Simulation summary

formula  symmetry  functional  result
SnLa₂SrO₆  R3  MACE-MPA-0 (machine-learned potential)  G_H 43.04 GPa; polycrystalline Young's modulus (Hill) 113.0 GPa; elastic stiffness coefficient c11 189.2 GPa; elastic stiffness coefficient c12 99.06 GPa; elastic stiffness coefficient c13 62.98 GPa; elastic stiffness coefficient c33 118.7 GPa
Cu₂Mg₂Sr₃As₄  P-3m1  DFT-HSE06  cell volume per atom 23.8 Å³ per atom